Calculated properties

MACE-MPA-0 (machine-learned potential) gives C₂MoTa in P4/mmm a shear modulus (Hill average) of 184.4 GPa, a Young's modulus (Hill average) of 476.7 GPa, an elastic constant C11 of 626.2 GPa, an elastic constant C12 of 319.2 GPa, an elastic constant C13 of 208.2 GPa and an elastic constant C33 of 722.1 GPa.

MACE-MPA-0 (machine-learned potential) gives ordered Mg₀.₅Zn₀.₅SnO₃ in Cm a shear modulus (Hill average) of 29.06 GPa, a Young's modulus (Hill average) of 70.97 GPa, a Poisson's ratio (Hill average) of 0.221, a longitudinal speed of sound in a polycrystal of 3.850 km/s, a transverse speed of sound in a polycrystal of 2.303 km/s and an elastic Debye temperature of 324.2 K.

EAM (force field) gives CoCu₃Fe₂Pt₂ in Pmm2 a shear modulus (Hill average) of 45.60 GPa and a Young's modulus (Hill average) of 124.7 GPa.

SevenNet-l3i5 (machine-learned potential) gives ordered Sr₀.₅Ca₀.₅Mg₂Bi₂ in P2/m a shear modulus (Hill average) of 12.38 GPa and a Young's modulus (Hill average) of 33.14 GPa.